Calculations on vacancy-trapped oxygen in zirconium [P6_3/mmc] (vacancies in thermal equilibrium, O2 partial pressure of 1 bar, neglecting compound formation) with DFT (r2SCAN) (remark: not checked against measurements; a site further from the vacancy may bind it more; beyond the dilute limit, so only a formal value) yield a log10 of the solubility in O atoms per host atom (100 °C) of 46.4, a log10 of the solubility in O atoms per host atom (400 °C) of 24.1 and a log10 of the solubility in O atoms per host atom (800 °C) of 13.8.

Calculations on an oxygen interstitial defect (O_{i}) in gold [Fm-3m] (in equilibrium with H2O and H2 at 1 bar each, compound phases excluded) with PBEsol on rescaled r2SCAN geometries (remark: the same calculation in r2SCAN missed its lab check on heats of solution) yield a log10 of the solubility in O atoms per host atom (100 °C) of -52.8, a log10 of the solubility in O atoms per host atom (400 °C) of -30.0 and a log10 of the solubility in O atoms per host atom (800 °C) of -19.3.

With RPBE on rescaled r2SCAN geometries, we obtain for an oxygen interstitial defect (O_{i}) in ditantalum nitride [P-31m] (in equilibrium with H2O and H2 at 1 bar each, compound phases excluded) (remark: not checked against measurements) a log10 of the solubility in O atoms per host atom (100 °C) of -17.8, a log10 of the solubility in O atoms per host atom (400 °C) of -10.9 and a log10 of the solubility in O atoms per host atom (800 °C) of -7.6.

Calculations on interstitial O in Pd2Si [P-62m] (under 1 bar each of H2O and H2, if no compound forms) with RPBE on rescaled r2SCAN geometries (remark: not checked against measurements) yield a log10 of the solubility in O atoms per host atom (100 °C) of -29.2, a log10 of the solubility in O atoms per host atom (400 °C) of -16.8 and a log10 of the solubility in O atoms per host atom (800 °C) of -10.9.

Calculations on an oxygen interstitial defect (O_{i}) in tungsten carbide [P-6m2] (p(O2) = 1 bar, compound formation neglected) with r2SCAN+rVV10 on rescaled r2SCAN geometries (remark: not checked against measurements) yield a log10 of the solubility in O atoms per host atom (100 °C) of -32.1, a log10 of the solubility in O atoms per host atom (400 °C) of -20.2 and a log10 of the solubility in O atoms per host atom (800 °C) of -14.7.

Calculations on an oxygen interstitial defect (O_{i}) in titanium monosilicide [Pnma] (p(O2) = 1 bar, compound formation neglected) with DFT (r2SCAN) (remark: not checked against measurements; beyond the dilute limit, so only a formal value) yield a log10 of the solubility in O atoms per host atom (100 °C) of 12.6, a log10 of the solubility in O atoms per host atom (400 °C) of 4.9 and a log10 of the solubility in O atoms per host atom (800 °C) of 1.4.

With RPBE on rescaled r2SCAN geometries, we obtain for vacancy-trapped oxygen in iridium [Fm-3m] (vacancies in thermal equilibrium, O2 partial pressure of 1 bar, neglecting compound formation) (remark: not checked against measurements) a log10 of the solubility in O atoms per host atom (100 °C) of -32.4, a log10 of the solubility in O atoms per host atom (400 °C) of -19.7 and a log10 of the solubility in O atoms per host atom (800 °C) of -13.8.

Calculations on an oxygen interstitial defect (O_{i}) in pentatitanium trisilicide [P6_3/mcm] (p(O2) = 1 bar, compound formation neglected) with DFT (r2SCAN) (remark: not checked against measurements; beyond the dilute limit, so only a formal value) yield a log10 of the solubility in O atoms per host atom (100 °C) of 71.6, a log10 of the solubility in O atoms per host atom (400 °C) of 37.3 and a log10 of the solubility in O atoms per host atom (800 °C) of 21.5.

Calculations on vacancy-trapped oxygen in cobalt [Fm-3m] (FM order, vacancy fraction at its equilibrium value, P_O2 = 1 bar, formation of compound phases not considered) with RPBE (remark: not checked against measurements) yield a log10 of the solubility in O atoms per host atom (100 °C) of -15.7, a log10 of the solubility in O atoms per host atom (400 °C) of -10.4 and a log10 of the solubility in O atoms per host atom (800 °C) of -7.8.

Calculations on vacancy-trapped oxygen in osmium [P6_3/mmc] (vacancies in thermal equilibrium, O2 partial pressure of 1 bar, neglecting compound formation) with PBEsol on rescaled r2SCAN geometries (remark: not checked against measurements) yield a log10 of the solubility in O atoms per host atom (100 °C) of -37.4, a log10 of the solubility in O atoms per host atom (400 °C) of -22.8 and a log10 of the solubility in O atoms per host atom (800 °C) of -15.9.

With RPBE on rescaled r2SCAN geometries, we obtain for an oxygen interstitial defect (O_{i}) in purple plague [Fm-3m] (in equilibrium with H2O and H2 at 1 bar each, compound phases excluded) (remark: not checked against measurements) a log10 of the solubility in O atoms per host atom (100 °C) of -11.9, a log10 of the solubility in O atoms per host atom (400 °C) of -7.0 and a log10 of the solubility in O atoms per host atom (800 °C) of -4.6.

With PBEsol on rescaled r2SCAN geometries, we obtain for interstitial O in Ni2Si [Pnma] (under 1 bar of O2, if no compound forms) (remark: not checked against measurements) a log10 of the solubility in O atoms per host atom (100 °C) of -6.3, a log10 of the solubility in O atoms per host atom (400 °C) of -5.6 and a log10 of the solubility in O atoms per host atom (800 °C) of -5.2.

With RPBE on rescaled r2SCAN geometries, we obtain for interstitial O in NbAl3 [I4/mmm] (under 1 bar each of H2O and H2, if no compound forms) (remark: not checked against measurements) a log10 of the solubility in O atoms per host atom (100 °C) of -17.0, a log10 of the solubility in O atoms per host atom (400 °C) of -10.3 and a log10 of the solubility in O atoms per host atom (800 °C) of -7.0.

Calculations on vacancy-trapped oxygen in molybdenum [Im-3m] (vacancies in thermal equilibrium, O2 partial pressure of 1 bar, neglecting compound formation) with DFT (r2SCAN) (remark: not checked against measurements) yield a log10 of the solubility in O atoms per host atom (100 °C) of -6.0, a log10 of the solubility in O atoms per host atom (400 °C) of -5.0 and a log10 of the solubility in O atoms per host atom (800 °C) of -4.5.

Calculations on vacancy-trapped oxygen in tungsten [Pm-3n] (the lowest of the inequivalent W sites, vacancies in equilibrium, under 1 bar of O2, if no compound forms) with PBEsol on rescaled r2SCAN geometries (remark: not checked against measurements) yield a log10 of the solubility in O atoms per host atom (100 °C) of -25.6, a log10 of the solubility in O atoms per host atom (400 °C) of -16.0 and a log10 of the solubility in O atoms per host atom (800 °C) of -11.5.

Calculations on O trapped at a vacancy in Nb [Im-3m] (vacancies in equilibrium, under 1 bar of O2, if no compound forms) with DFT (r2SCAN) (remark: not checked against measurements; beyond the dilute limit, so only a formal value) yield a log10 of the solubility in O atoms per host atom (100 °C) of 26.2, a log10 of the solubility in O atoms per host atom (400 °C) of 12.8 and a log10 of the solubility in O atoms per host atom (800 °C) of 6.7.

With r2SCAN+rVV10 on rescaled r2SCAN geometries, we obtain for interstitial O in Mo3Al [Pm-3n] (under 1 bar each of H2O and H2, if no compound forms) (remark: not checked against measurements) a log10 of the solubility in O atoms per host atom (100 °C) of -31.4, a log10 of the solubility in O atoms per host atom (400 °C) of -18.1 and a log10 of the solubility in O atoms per host atom (800 °C) of -11.7.

Calculations on an oxygen interstitial defect (O_{i}) in ruthenium [P6_3/mmc] (p(O2) = 1 bar, compound formation neglected) with PBEsol on rescaled r2SCAN geometries (remark: the same calculation in r2SCAN missed its lab check on heats of solution) yield a log10 of the solubility in O atoms per host atom (100 °C) of -22.3, a log10 of the solubility in O atoms per host atom (400 °C) of -14.5 and a log10 of the solubility in O atoms per host atom (800 °C) of -10.8.

With r2SCAN+rVV10 on rescaled r2SCAN geometries, we obtain for an oxygen interstitial defect (O_{i}) in nickel monoaluminide [Pm-3m] (p(O2) = 1 bar, compound formation neglected) (remark: not checked against measurements; beyond the dilute limit, so only a formal value) a log10 of the solubility in O atoms per host atom (100 °C) of 4.8, a log10 of the solubility in O atoms per host atom (400 °C) of 1.3 and a log10 of the solubility in O atoms per host atom (800 °C) of -0.3.

Calculations on O trapped at a vacancy in Ti [P63/mmc] (vacancies in equilibrium, under 1 bar of O2, if no compound forms) with r2SCAN+rVV10 on rescaled r2SCAN geometries (remark: not checked against measurements; a site further from the vacancy may bind it more; beyond the dilute limit, so only a formal value) yield a log10 of the solubility in O atoms per host atom (100 °C) of 46.2, a log10 of the solubility in O atoms per host atom (400 °C) of 23.9 and a log10 of the solubility in O atoms per host atom (800 °C) of 13.6.

With RPBE on rescaled r2SCAN geometries, we obtain for vacancy-trapped oxygen in tantalum [Im-3m] (vacancies in thermal equilibrium, O2 partial pressure of 1 bar, neglecting compound formation) (remark: not checked against measurements; beyond the dilute limit, so only a formal value) a log10 of the solubility in O atoms per host atom (100 °C) of 13.6, a log10 of the solubility in O atoms per host atom (400 °C) of 5.8 and a log10 of the solubility in O atoms per host atom (800 °C) of 2.3.

Calculations on an oxygen interstitial defect (O_{i}) in rhodium aluminide [Pm-3m] (p(O2) = 1 bar, compound formation neglected) with PBEsol on rescaled r2SCAN geometries (remark: not checked against measurements) yield a log10 of the solubility in O atoms per host atom (100 °C) of -9.2, a log10 of the solubility in O atoms per host atom (400 °C) of -7.0 and a log10 of the solubility in O atoms per host atom (800 °C) of -5.9.

With DFT (r2SCAN), we obtain for an oxygen interstitial defect (O_{i}) in vanadium [Im-3m] (p(O2) = 1 bar, compound formation neglected) (remark: this method missed its lab check on heats of solution; run without spin, though r2SCAN would give the crystal moments; beyond the dilute limit, so only a formal value) a log10 of the solubility in O atoms per host atom (100 °C) of 60.1, a log10 of the solubility in O atoms per host atom (400 °C) of 31.4 and a log10 of the solubility in O atoms per host atom (800 °C) of 18.1.

Calculations on an oxygen interstitial defect (O_{i}) in trinickel aluminide [Pm-3m] (in equilibrium with H2O and H2 at 1 bar each, compound phases excluded) with r2SCAN+rVV10 on rescaled r2SCAN geometries (remark: not checked against measurements; run without spin, though r2SCAN would give the crystal moments) yield a log10 of the solubility in O atoms per host atom (100 °C) of -26.6, a log10 of the solubility in O atoms per host atom (400 °C) of -15.7 and a log10 of the solubility in O atoms per host atom (800 °C) of -10.5.